compound, system, method, remark, charge state at the electrode's Fermi level [e], number of Bader electrons that the electrode gains from the defect, "length of the Y atom's shortest bond, to O [Å]", Bader charge of the Y atom [e]
Y on Al's site in a stack of amorphous Al2O3 between Mo(110) electrodes with 6.2 more O per nm², "8.5 Å from the electrode's outer plane at interface 2, in the amorphous Al2O3, at a site bonded to 4 O, 8.9×10¹³ per cm²", HSE06 hybrid DFT, one site in one model; the defect moves or rebonds away from this site, 0.00, 0.08, 2.030, 2.24